DFT results

r2SCAN gives Mg2LiCuV2O8 (Amm2) a Γ-point frequency of the computational cell's topmost phonon branch of 891.4 1/cm and a MgCuVO<sub>4</sub>–MgLiVO<sub>4</sub> mixing energy (Cmcm endmembers as reference) of 0.571 meV per atom.